Calculated properties

With DD-r2SCAN, we obtain for a tantalum interstitial defect (Ta<sub>i</sub>) in 4H-silicon carbide (in its lowest form at each charge) (remark: not checked against measurements) a V<sub>rel</sub> (q = +1, E<sub>F</sub> = VBM) of 18.4 Å3, a defect relaxation volume in charge state +1 at E<sub>F</sub> = E<sub>CBM</sub> of 18.9 Å3, a gradient of formation energy against tensile biaxial strain, (001) plane, charge +1, p-type limit (E<sub>F</sub> at VBM) of -493 meV/%, a strain derivative of the defect formation energy for uniaxial stress along [100] (tensile strain positive), charge state +1, E<sub>F</sub> at the VBM, minimum over defect orientations of -200 meV/% and an upper limit over orientations of the formation energy vs. tensile strain slope, uniaxial stress along [100], charge +1, Fermi energy at the valence band edge of -190 meV/%.
With RPBE, we obtain for P at the Σ9 (221)[1-10] symmetric tilt grain boundary in bcc Mo (one solute atom per 0.89 nm²) (remark: the same calculation in r2SCAN missed its lab check) an impurity segregation energy from substitutional solution in bulk molybdenum, energetically most favourable site (negative if bound) of -2.05 eV.
With r²SCAN, we obtain for O-deficient site (V_O) with added S close to the a-Al<sub>2</sub>O<sub>3</sub>/a-InGaZnO<sub>4</sub> interface (0.7 Å into the amorphous InGaZnO4 from interface 2) (remark: one site in one model; a metastable level in HSE06; the glass itself may hold the carrier; a nearby site is lower; a lower state of another sort isn't counted; includes a wider rearrangement of the stack; the same calculation in HSE06 missed its lab check) an E<sub>t</sub> − E<sub>v</sub> (+2/+1), a-InGaZnO<sub>4</sub> of 0.90 eV.
With LAK + Boltzmann transport with a constant mean free path, we obtain for Nb<sub>3</sub>Si [I-4, tetragonal] (r2SCAN structure) (remark: the same calculation in r2SCAN missed its lab check) a single-band carrier concentration at 295 K from the absolute value of the mean R<sub>H</sub> of 26.3 ×10²² cm⁻³ and a μ<sub>H</sub>/λ at 295 K (mean free path λ in nm) of 0.0667 cm²/Vs.
With r²SCAN, we obtain for wurtzite-type AlN with beryllium substituted on 4.17% and zirconium on 4.17% of the cation sites (stress-free, one quasi-random Al44Be2Zr2N48 cell, single domain) (remark: not checked against measurements) an elastic constant C<sub>11</sub> of 384 GPa, an elastic constant C<sub>12</sub> of 137 GPa, an elastic constant C<sub>13</sub> of 112 GPa, an elastic constant C<sub>33</sub> of 352 GPa and an elastic constant C<sub>44</sub> of 117 GPa.
With ωB97M-V/SMD//B3LYP-D4, we obtain for the splitting of the germanium–oxygen bond of Ge(OH)<sub>3</sub>-OSiH<sub>3</sub>, a cluster mimicking the oxide formed from SiGe, by a water molecule in aqueous solution (3 further explicit waters, in pure water, an alternative to the lowest path found, associative path) (remark: this method missed its lab check) a Gibbs free energy of activation ΔG‡ at 25 °C for the greatest climb from the reactants or any previously reached minimum of 51.9 kJ/mol.
Calculations on the reaction Si-C + H2 → Si-H + H-C of one molecule with one Si-C bond in H-free amorphous silicon oxycarbide with 9 at.% C (Si<sub>42</sub>C<sub>10</sub>O<sub>64</sub> model) (at one 1.92 Å bond picked as typical, with the attacked Si bonded to 2 O and 2 C, and the leaving C to 4 Si at angles of 100°, 110° and 113° to the bond, at the transition state) with r2SCAN+rVV10 (remark: the glass is a bond-switching model; other bonds change too) yield a q<sub>Bader</sub>(attacked Si) of 3.00 e, a q<sub>Bader</sub>(leaving C) of -2.34 e, an AIM charge on the attacking hydrogen atom from the reactant molecule of -0.45 e and a q<sub>Bader</sub>(transferred H) of 0.05 e.
With transition-state theory on HSE06-D3(BJ)//r2SCAN+rVV10, we obtain for the reaction O-H* + Ru(tmm)(CO)3 → O-Ru(CO)3(tmm·H)* (Ru(tmm)(CO)3 = tricarbonyl(trimethylenemethane)ruthenium) at a full inhibitor layer of (dimethylamino)trimethylsilane (bound by SiMe3(NMe2) + H* → SiC3H9* + C2H7N; 2.5 per nm²), less one molecule per cell, on a-HfO<sub>2</sub> (6.7 OH/nm²) (1.19 nm² cell, gas at 10 Pa) (remark: not checked against measurements; one patch of a glass that a learned potential made; with estimated vibrations) a log10 of the first-order rate constant for reaction of the adsorbed species, in s⁻¹, at 250 °C of -7.8.
Calculations on a near-interfacial N-DB (backed by 2 Si, H added) in the Si<sub>4</sub>O<sub>5</sub>N<sub>2</sub>/Si(001) stack (3.7 Å into the amorphous Si4O5N2 from interface 2) with HISS (remark: one site in one model; a lower structure may be missing; not checked against measurements) yield a detachment energy of hydrogen as a free atom, with the charge state staying at 0 of 5.19 eV, a BE relative to gas-phase atomic H (E<sub>F</sub> − E<sub>V</sub> = 0 in Si, positive = favorable binding) of 5.19 eV, a H detachment energy to a free atom (electron chemical potential at Si midgap, positive if bound) of 4.74 eV and an E<sub>bind</sub> (isolated H atom reference, E<sub>F</sub> = E<sub>CBM</sub>(Si), > 0 if bound) of 4.04 eV.
With HISS, we obtain for a hydrogen–gallium defect pair (H<sub>i</sub>–Ga<sub>Si</sub>) in quartz (silicon dioxide) [P3<sub>2</sub>21, trigonal] (net spin 1 μB at charge -1 and 0 μB at charge -2, in a metastable form at charge -2) (remark: it has rearranged away from the named sites; one charge is never the lowest (negative U); the pair isn't bound at some charges; such values missed their lab check) a FWHM at 0 K of the luminescence from hole capture by a centre of charge -2 of 0.65 eV.
Calculations on antisite mixing between the sublattices of copper dialuminide (CuAl<sub>2</sub>) [I4/mcm, tetragonal] (long-range order parameter 0.89, where 1 is ordered and 0 random, atoms at rest, averaged over directions) with r2SCAN + Kubo-Greenwood on PBEsol geometries (remark: not checked against measurements) yield a residual resistivity ρ<sub>0</sub> of 8.0 micro-ohm cm.
Calculations on near-surface diffusion of atomic N into the Ir(111) slab (1.7 N atoms/nm², from its most stable site on the surface to that up to 2.15 Å deep) with BEEF-vdW + harmonic transition-state theory on rescaled rev-vdW-DF2 geometries and vibrations yield a lg(k/s⁻¹) at 200 °C of -8.9, a lg(k/s⁻¹) at 300 °C of -5.1 and a lg(k/s⁻¹) at 400 °C of -2.4.
Calculations on a neutral Al atom interacting with a neutral Pd atom in vacuum (lowest electronic state found, classical scattering by the repulsive part of the potential, by centre-of-mass energy) with scalar-relativistic MP2 (remark: not checked against measurements) yield a momentum-transfer cross section at 100 eV of 3.59 Å², a momentum-transfer cross section at 300 eV of 2.21 Å², a momentum-transfer cross section at 1000 eV of 1.10 Å² and a momentum-transfer cross section at 3000 eV of 0.529 Å².
Calculations on the gas-phase dissociation AlMe2(NiPr2)⁻ → AlMe2⁻ + NiPr2 with ωB97M-V//ωB97X-D3(BJ) (remark: not checked against measurements; the ion is at best metastable) yield a dissociation energy at 0 K of 2.82 eV.
With r2SCAN ΔSCF, we obtain for Ge on Al's site next to interstitial O in α-Al2O3 [R-3c] (charge -3, atom: Ge with 7 O at 1.98 to 2.54 Å, part of the defect) (remark: such values missed their lab check) a Ge 2p core-level shift with respect to Ge_Al in the +1 charge state of -4.20 eV, a Ge 2p initial-state CLS vs. Ge_Al (q = +1) of -4.06 eV and a final-state relaxation contribution to the Ge 2p BE shift (reference: Ge on the Al sublattice at charge +1) of -0.14 eV.
With one-shot HSE06 on r2SCAN+rVV10 orbitals and geometries, we obtain for a c-ZrO<sub>2</sub> (111) slab in vacuum (Fm-3m, 5 cation layers) (at -1.5% biaxial strain, bare, held to its symmetry) (remark: not checked against measurements; keeps its phase only while its symmetry is held) a surface energy (mean of both faces, relative to the equally strained crystal) of 0.8 J/m² and a ΔE vs. unstrained bulk m-phase (P21/c) of 409.1 meV per cation.
With CCSD(T)//ωB97X-D3(BJ), we obtain for the gas-phase dissociative electron attachment e⁻ + ZrCl(OMe)2 → ZrCl(OMe)⁻ + OCH3 (remark: not checked against measurements) a reaction threshold energy from thermochemistry at 0 K of 4.19 eV.
Calculations on the etch step (*Si)2SiF2 + HF(g) + H2O(g) → (*Si)SiF3 + *SiH + H2O(g) (HF breaking the Si-Si back bond, with H2O as the proton's relay; once the site has reacted with 1 HF) on Si(100)-(2×1), with one H on each dimer atom (1.18 nm² cell) with rev-vdW-DF2//r2SCAN+rVV10 (remark: r2SCAN+rVV10 missed its lab check on barriers) yield an activation barrier relative to the adsorbed state of 1.25 eV, an E<sub>TS</sub> relative to the separated reactants of 0.51 eV and an activation energy of the reverse reaction, measured from the adsorbed products of 1.70 eV.
Calculations on the unimolecular decomposition MoSF⁻ → F⁻ + MoS in vacuum with ωB97M-V//ωB97X-D3(BJ) (remark: not checked against measurements; a ground state's spin is unsure) yield a dissociation energy at 0 K of 4.04 eV.
Calculations on trisilylamine adsorbed on β-Si3N4(0001) with 6.0 NH2 and 6.0 NH per nm² (coverage 0.67 per nm², intact) with r2SCAN+rVV10 yield a deformation energy of the substrate of 0.04 eV, a distortion energy of the adsorbate, E<sub>dist</sub>,ads of 0.06 eV, a ΔE<sub>int</sub> of the deformed adsorbate and slab of -0.58 eV and a change in nonlocal dispersion energy on adsorption of -0.33 eV.
With HSE, we obtain for freestanding 1T-PtS<sub>2</sub> monolayer with one Mo adatom (remark: the same atoms are lower as another defect; such sites, shapes and spins missed their lab check) a q<sub>Bader</sub>(Mo), charge state +1 of 0.91 e, a total magnetic moment (spin only) in charge state 0 of 2 Bohr magnetons, a d<sub>min</sub>(Mo–S) in charge state 0 of 2.16 Å, a q<sub>Bader</sub>(Mo), charge state 0 of 1.26 e, a d<sub>min</sub>(Mo–S) in charge state -1 of 2.17 Å and a q<sub>Bader</sub>(Mo), charge state -1 of 1.27 e.
Calculations on the gas-phase dissociative electron attachment e⁻ + MeC≡CMe → CH3CCCH2⁻ + H (parent molecule: 2-butyne) with ωB97M-V//ωB97X-D3(BJ) (remark: not checked against measurements) yield a reaction threshold energy from thermochemistry at 0 K of 3.16 eV.
With ωB97M-V/SMD//B3LYP-D4, we obtain for the second transition state in the aqueous cleavage of the Hf-O bond of Hf(OH)3-OSi(OH)3 (a cluster model of a silicate of Hf) by HF2⁻ (3 further explicit waters, etchant at 1 mol/L, a path on which the metal first binds the new group; at this point: Hf-F forms) a Wiberg bond index (WBI) for the Hf-O bond to the departing group of 0.74, an IAO charge on the central Hf atom of 1.83 e, an IAO charge q(O) of the leaving atom of -0.98 e and a Hf-F Wiberg bond order (forming bond) of 0.07.
With CCSD(T)//PBE0-D3(BJ), we obtain for the gas-phase reaction MgCp(iBu) → MgCp + iBu (remark: not checked against measurements) a bond dissociation enthalpy, ΔH_298 of 255.7 kJ/mol.